First-principles data

| formula | system | theory | remark | total energy relative to the ferroelectric orthorhombic (Pca2_1) film [meV per formula unit] |
|---|---|---|---|---|
| polar orthorhombic (Pca21) Hf$_{0.5}$Zr$_{0.5}$O$_2$ with Ba on 3.12% of the cation sites and compensating vacancies on 1.56% of the O sites | epitaxially strained to the (111) plane of the polar phase at -1% biaxial strain, in its own lowest-energy orientation, single Zr$_{16}$Hf$_{15}$BaO$_{63}$ SQS | LDA | not checked against measurements | 0.0 |